Crystal, Symmetry, System, Functional, Calculated band gap [eV]
hafnium zirconium carbide Hf2Zr2C, P-3m1, -, rMS-RPBEl, 0.00
Ba2Ag2O3, C2/m, -, HSE06, 3.12
magnesium hafnium arsenide MgHf3As4, Pm-3m, -, HISS, 0.00
Ti2Mo2Se5Te3, P3m1, on the lattice of W2Mo2Se5Te3, HSE06, 0.00
WNbS2Se2, P3m1, -, r2SCAN, 0.00
Sc4BiSb3S4, I4mm, -, optB88-vdW, 0.00
Rb2SCl6, Fm-3m, at the lattice parameters of Rb2SeCl6, DD-PBE0, 3.94
ordered Mg0.5Cd0.5S0.5Se0.5, Pmm2, at 1.5 gigapascals, HSE06, 2.72
BaCu2TiTe3Se, P1, -, HSE06, 1.53
silver indium bismuth chloride Ag2InBiCl6, R3, at the lattice parameters of Na2InBiCl6, LDA, 2.36
RbKLiTiOF5, Imm2, -, DD-r2SCANH+SOC, 9.08
H2AlBr5, P1, -, MGGAC, 5.85